[DFT (r2SCAN)] Pd5Mn3 in Cmmm, wavelength: 827, thickness: 10: b* color value (+ yellow, − blue) = -3, C* = 4, solar absorptance α_s (flat surface) = 41 %, luminous transmittance in daylight (10 nm film) = 13 %, width of the photon-energy range with indefinite permittivity = 0.00 eV, reflectance difference between polarizations at 827 nm = 3 points
[AMSET without the carriers' screening of phonons (r2SCAN's bands fitted to HSE06's, with spin-orbit coupling)] ilmenite-type VCuO3 in R-3: AMSET-calculated electron mobility μ_e at 900 K = 1 cm2/V·s, (S²σ)_max (n-type, T = 900 K, AMSET) = 7.5 μW/(cm K²), S (AMSET, n_e = 10¹⁹ cm⁻³, T = 900 K) = -652 uV/K, maximum figure of merit zT under electron doping at 900 K using an assumed lattice thermal conductivity = 0.60, μ_e (AMSET, 900 K, second-best axis) = 1 cm2/V·s, polar optical phonon scattering rate of electrons in the pure crystal at 900 K = 378.1 per ps
[DFT (r2SCAN)] Zr2RhCu in P21/m: modulus of rigidity (G) = 40 GPa, Young's modulus = 109 GPa
[DFT (r2SCAN)] rock-salt YAs in Fm-3m: lowest principal value of ρ_e-ph at 300 K from r2SCAN with any correction for spin-orbit interaction = 35.57 μΩ-cm, phonon-limited resistivity–density product at 300 K = 195.9 μΩ cm g/cm³
[r2SCAN+rVV10] InZn2AgTe4 in I-4: calculated energy gap = 0.89 eV
[hybrid DFT (HSE06)] lead bismuth niobate in Cmc21: total magnetic moment per atom = 0.00 Bohr magnetons per atom
[r2SCAN, with independent particles] Zr2Se3 in C2/m: optical constant k of the film at 365 nm = 0.87, index of refraction of the film at 365 nm = 2.56
[perturbation theory (r2SCAN)] Ga4GeSb2Se in I-4, temperature: 600, bands: hse06, carriers: electrons, doping: 19: high-frequency dielectric constant used as input to AMSET = 14.3
[Boltzmann equation in PET-MAD, on a structure that the potential relaxed and DFT didn't] SnCdCu2SeS3 in Cm, temperature: 300: off-diagonal share of the lattice thermal conductivity at 300 K in an MLIP-based BTE calculation = 2.63 %, MLIP-BTE ratio of four-phonon to total scattering for heat-conducting modes at T = 300 K = 20.2 %, MLIP-BTE mean free path Λ_50 at 50% thermal conductivity accumulation at 300 K = 103.5 nm, a-axis lattice thermal conductivity at 300 K (BTE, machine-learned potential) = 4.68 W m⁻¹ K⁻¹, lattice thermal conductivity along the b axis at 300 K from the Boltzmann transport equation with a machine-learning potential = 3.85 W m⁻¹ K⁻¹, c-axis lattice thermal conductivity at 300 K from the Boltzmann transport equation with a machine-learned potential = 4.21 W m⁻¹ K⁻¹
[HSE06+D3] LiSbS2 in R-3: V/N = 19.8 A^3/atom
[r2SCAN+rVV10] Sn3SrS4 in Pm: formation enthalpy = -0.98 eV per atom
[r2SCAN's bands fitted to HSE06's (with spin-orbit coupling)] Mg2BN2Br in C2/c: SOC-included HSE06 gap of the input bands = 4.62 eV